Computed values

Formula, Space group, Case, Functional, Electron affinity [eV]
orthorhombic diarsenic triselenide (201), "Pnma, No. 62", "terminated by Se over As3Se3, from the bulk band edges", r2SCAN+rVV10, 4.48